Simulation summary

With B2GP-PLYP-D3(BJ)//ωB97X-D3(BJ), we obtain for gaseous MnCp(C2Me2)(CO) (name: (2-butyne)(carbonyl)(cyclopentadienyl)manganese) (remark: not checked against measurements; a ground state's spin is unsure) a vertical electron detachment energy of the anion of 1.14 eV.
With r²SCAN+rVV10, we obtain for polar orthorhombic (Pca21) Hf0.5Zr0.5O2 with Zn on 3.12% of the cation sites and compensating vacancies on 1.56% of the O sites ((111) film at -2% biaxial strain, one quasi-random Zr16Hf15ZnO63 cell, uniform polarization reversal with oxygen crossing the cation planes, through Pbcm) an average relative displacement of anions and cations on polarization reversal of 0.673 Å and a Z* of an anion averaged over its travel of -2.00 e.
With HISS, we obtain for S on O's site next to a vacancy of O in β-Ga2O3 (C2/m) (on the O site with 3 Ga neighbours at a mean 1.91 Å and the O site with 4 Ga neighbours at a mean 2.01 Å, net spin 0 μB at charge +2 and 1 μB at charge +1, in a metastable form at charge +1) (remark: one charge is never the lowest (negative U); the host also self-traps holes; such values missed their lab check) a full width at half maximum of the emission band at 0 K for hole capture at charge +1 of 0.57 eV.
With DFT (PBEsol), we obtain for Ga diffusion along the (101̄2)[12̄10] symmetric tilt grain boundary in hcp Ru (remark: the same calculation in r2SCAN missed its lab check) a segregation energy, E_seg, with respect to the most stable bulk site in Ru (negative for attraction) of -0.66 eV.
Calculations on oxygen vacancy near the a-HfO₂/a-SiO₂ interface (d_int = 5.5 Å (in a-SiO₂, from interface #1)) with HSE06 hybrid DFT (remark: one site in one model; this method missed its lab check) yield a Fermi level above the amorphous HfO₂ VBM at which charge states +2 and 0 have equal formation energy of 1.39 eV.
With PBEsol ΔSCF on r²SCAN+rVV10 geometries, we obtain for an N atom (in H5N2Si; bonded to H, N and Si; accepting an H bond from N) of the adsorbed product of the step N-SiH2Cl* + N2H4 → N-SiH2(NHNH2)* + HCl (earlier: SiH2Cl2 binds at N-H and loses Cl as HCl) on β-Si3N4(0001) with 6.0 NH2 and 6.0 NH per nm² (coverage 0.67 per nm²) (remark: not checked against measurements; the product may have lower forms) a N 1s CLS vs. the N site with 2 H and one N as bonded neighbors in gas-phase N₂H₄ of -2.44 eV.
With r²SCAN+rVV10//rev-vdW-DF2, we obtain for Al(CH₃)₂Cl* → Al(CH₃)Cl* + CH₃* on Al-terminated θ-CuAl₂(001) with 8.2 preadsorbed Cl atoms per nm² (1.46 nm² surface supercell) (remark: the same calculation in rev-vdW-DF2 missed its lab check on clean surfaces' barriers; the surface itself rearranges; the layer rearranges into a higher form than its reference, and a lower one may exist; only an estimate, as no saddle converged; it binds differently on the clean surface) a change in transition-state energy from the clean surface, with both energies relative to the gas of 2.49 eV.
With HSE06 hybrid DFT, we obtain for the B–B complex (B_Mg–B_Mg) in magnesium oxide (charge +1, spin 1/2, about C2 symmetry, nucleus: B with 3 O at 1.43 to 1.49 Å, 1 B at 1.82 Å and 3 Mg at 2.43 to 2.44 Å, part of the defect and with the most spin, mean of 2 alike) (remark: this charge is never the stable one) a ¹¹B quadrupolar coupling constant C_Q of -0.60 MHz, an electric field gradient asymmetry parameter of 0.27, a net spin within the atom's Voronoi cell of 0.297 electrons, a net s-electron spin within the atom's projector augmented-wave sphere of 0.042 electrons and an integrated p spin density inside the atomic PAW sphere of 0.177 electrons.
With ωB97X-D3(BJ), we obtain for the gas-phase oxidative addition Ir(EtCp) + Cl2 → Ir(EtCp)Cl2 an entropy change of the reaction at 298 K and 1 bar of -173.3 J/(mol K) and a ΔZPVE from reactants to products of 10.9 kJ/mol.
Calculations on one bromine atom on suspended defect-free monolayer 1H-WSe₂ (saddle-point configuration for penetration) with r²SCAN+rVV10 (remark: bonds of the sheet break open; new bonds form within the sheet) yield a theoretical E_gap(Γ) for a sheet supercell of 81 atoms of 0.40 eV.
Calculations on an O atom (neighbours Ga at 1.86 Å (which has 4 O), In at 2.04 Å (5 O), In at 2.31 Å (5 O); 1.98 Å from the defect) at an O vacancy (charge +2; the missing O was bonded to 1 In and 2 Ga; nearest metals Ga at 2.2 Å, In at 2.2 Å, Ga at 2.8 Å, Zn at 3.0 Å and In at 3.1 Å) in amorphous In-Ga-Zn oxide (In:Ga:Zn = 2:3:1) (1 eV broadening, energy scale calibrated to ZnO's measured peak) with r²SCAN with a full core hole (remark: such values missed their lab check; a learned potential made the glass) yield a 5th peak energy in O K-XANES (of 5 peaks) of 544.8 eV.
With DD-RSH-CAM, we obtain for a Pt atom occupying a B lattice site (Pt_B) in monoclinic Al₇BN₈ (Cm) (atomically ordered alloy) (remark: spin-orbit coupling matters here, and is left out; less sure for a partly filled d or f shell) a (2+/+) thermodynamic transition level above the valence band edge of 0.72 eV, a (2+/+) thermodynamic transition level below the conduction band edge of 5.18 eV, a (+/0) thermodynamic transition level above the valence band edge of 1.81 eV, a (+/0) thermodynamic transition level below the conduction band edge of 4.09 eV, a (0/-) thermodynamic transition level above the valence band edge of 2.73 eV and a (0/-) thermodynamic transition level below the conduction band edge of 3.17 eV.